Computed values

Formula & Space group & Case & Theory & Remark & Result \\
\hline
H loss from cyclo[C(CH3)CH2CH2CH2CH2]* to the surface, giving cyclo[C(CH3)CH2CH2CH2CH]* + H*, on Pt(111) & - & - & rev-vdW-DF2 & - & C-H distance in the transition state (breaking bond) 1.48 Å; magnitude of the transition state's imaginary frequency (rigid slab) 710 cm-1; net Bader charge on the adsorbate in the transition state 0.26 e; zero-point correction to the forward barrier -0.11 eV \\
amorphous InGaZnO4 with a low mass density of 5.53 g cm⁻³ & - & O atom (bonded to 1 In, 1 Ga and 2 Zn; 2.51 Å from the defect) at an O vacancy holding one H (charge +1; as H on metal; the missing O was bonded to 2 In, 1 Ga and 1 Zn; nearest metals Ga at 1.7 Å, Zn at 2.0 Å, In at 2.6 Å, In at 2.9 Å and Ga at 3.2 Å) & r2SCAN meta-GGA & not checked against measurements; a learned potential made the glass; without the cell's charged background, about 0.2 eV higher per unit of positive charge; with the core hole its sign may differ & initial-state O 1s binding-energy shift (relative to its element's mean in the defect-free film) 0.35 eV; initial-state O 1s binding-energy shift (relative to the same atom without the defect) 0.28 eV \\
gaseous SiCl2(NiPr2) & - & name: dichloro(diisopropylamido)silicon & ωB97X-D3(BJ) & - & highest Hirshfeld spin population on one Cl atom 0.12; Hirshfeld spin population on the diisopropylamido ligand 0.17 \\
magnesia & No. 225 & Ni incorporated on the Mg sublattice & G₀W₀@r2SCAN + r2SCAN relaxation energies & less sure for a partly filled d or f shell; the host's gap may be too narrow; not converged with the cell's size; not checked against measurements & transition level above valence band (+2/+1) 1.64 eV \\